Crystal, Symmetry, System, Method, Remark, Isotropic part of the fluorine-19 hyperfine coupling [MHz], ¹⁹F axial hyperfine parameter (A∥ − a_iso)/2 [MHz]
o-HfO2, Pca21, "nitrogen–fluorine defect pair (NO–FO), charge -1, spin 1/2, on the O site with 3 Hf at a mean 2.10 Å and the O site with 4 Hf at a mean 2.18 Å, about C1 symmetry, nucleus: F with 3 Hf at 2.15 to 2.31 Å, part of the defect, 2.15 Å from the atom with the most spin", HSE06, this charge is never the stable one; the electron may be partly the host's own; in a test radical the isotropic part was over 25% off the all-electron value, -3.31, 4.75
4H-SiC, -, "fluorine–aluminum defect pair (F_i–Al_Si), 4H polytype, charge -1, spin 1/2, on the hexagonal site of Si, about C1 symmetry, nucleus: F with 1 Al at 1.77 Å and 1 Si at 1.83 Å, part of the defect, 2.21 Å from the atom with the most spin", r2SCAN on HSE06 geometries, this charge is never the stable one; in a test radical the isotropic part was over 25% off the all-electron value, 205, 127